With r2SCAN, we obtain for Al3 Sc3 Zr2 in Immm a reflectance (450 nm) of 52 %, a reflectance (550 nm) of 56 %, a reflectance (633 nm) of 59 % and a reflectance (650 nm) of 58 %.
With HSE06, we obtain for K2Co(H2P2O7)2·2H2O in P-1 a sizes of the largest moments within atomic spheres (Co) of 2.66 μB.
With r2SCAN, we obtain for La2 Rh4 Si3 Zn1 in P$\bar{4}$m2 a resistivity times mean free path along worst axis of 35.0 ×10⁻¹⁶ Ω m².
With r2SCAN+rVV10, we obtain for Hf1 K2 Pu2 Te6 in C2/m a calculated band gap of 0.6 eV.